{"compound": "NaCaP", "space_group": "F-43m", "method": "N12", "median optical excitation energy [eV]": 4.149, "Poisson's ratio (Hill)": 0.248, "polycrystalline longitudinal sound velocity [km s⁻¹]": 5.976, "polycrystalline shear wave velocity [km s⁻¹]": 3.457, "θD from elastic constants [K]": 392.6}